Calculated properties

[GGA-PBEsol] MgIn2Se4 (space group I-42m), +1.6% biaxial strain in the (110) plane: theoretical minimum direct band gap = 0.890 eV
[GGA-PBEsol] Al₃Ga₂In₂N₇ (space group R3m): theoretical minimum direct band gap = 0.641 eV